Task: estimate the r2SCAN result for Pd at the coincidence interface of Cu(111) with Al-terminated wurtzite AlN(0001) (most stable site, one solute atom per 0.72 nm², matched at 13:9 surface cells, rotated by 13.9°, AlN strained by -2.2% and -2.2%) (remark: an idealized interface, with no sites tried inside the AlN).
Answer: solute-to-nearest-Cu distance for the Pd solute 2.56 Å, solute-to-nearest-Al distance for the Pd solute 2.65 Å, solute-to-nearest-N distance for the Pd solute 3.19 Å, QTAIM charge of the Pd solute -0.91 e and Voronoi polyhedral volume of the Pd solute atom 13.3 Å3